DFT results

Calculations on monoclinic Ba₂MnH₇ in Cm with HISS+SOC yield a V/N of 12.9 Å3/atom.